Calculated properties

formula	space group	case	method	remark	result
monoclinic Na3Ni2RuO6	C2/m	-	r²SCAN+U	the magnetic order is undecided	maximum magnetic moment on an individual atom 1.65 μ_B; μ_0M_s 0.00 T; lowest energy among non-FM spin configurations, referenced to FM -46 meV per magnetic atom
tetragonal Sr2MnGaO5	P4/nmm	-	r²SCAN+U	-	formation energy from the elements -2.58 eV per atom
triclinic NaVWO6	P-1	ion: Na, by: vacancy, directions: 1	r²SCAN (on a learned potential's structures, which DFT didn't relax again where its forces were small, with any size correction from that potential's own relaxations)	-	sodium vacancy migration energy 1.00 eV
BaZr(BO3)2	P63/m	-	r²SCAN+rVV10	-	shear modulus μ 30 GPa; Young's modulus E 82 GPa
cubic rubidium tantalate (RbTaO3)	Pm-3m	-	r2SCAN	-	formation energy from the elements -2.84 eV per atom
monoclinic NaEuPt2Tl	Cc	-	r2SCAN	-	formation energy from the elements -0.61 eV per atom
Ir2B3	R-3m	-	r2SCAN	-	shear modulus μ 82 GPa; Young's modulus E 225 GPa
tetragonal Na2Au	I4/mcm	-	r2SCAN	-	formation energy from the elements -0.28 eV per atom